With CCSD(T)//PBE0-D3(BJ), we obtain for the gas-phase reaction Se(NiPr2)2 → Se(NHiPr)(NiPr2) + propene (remark: not checked against measurements) an activation enthalpy at 298 K (one step) of 262.4 kJ/mol.
Calculations on the Σ67 (337)[1-10] symmetric tilt grain boundary in fcc Ir with PBEsol + Landauer transport (remark: the same calculation in r2SCAN missed its lab check) yield a specific resistance of 0.590 fΩ m², a mean electron reflection probability of 54.5 % and a Landauer conductance per area of 0.9238 ×10¹⁵ S/m².
With HSE, we obtain for N on O's site next to a vacancy of Zn in wurtzite ZnO [P63mc] (charge 0, spin 1/2, about C1 symmetry) (remark: this charge is never the stable one) a net spin on all the N atoms of 0.71 electrons, a net spin on all the O atoms of 0.26 electrons and a net spin on all the Zn atoms of 0.03 electrons.
Calculations on Ta(NtBu)(NEt2)3 adsorbed on fluorinated monoclinic HfO2(-111), with 18.3 F per nm² (coverage 0.57 per nm², intact) with rev-vdW-DF2//r²SCAN+rVV10 (remark: not checked against measurements; the surface is metastable, as it has a lower form; a bond of the surface opens) yield an adsorption energy (negative if bound) of -1.53 eV.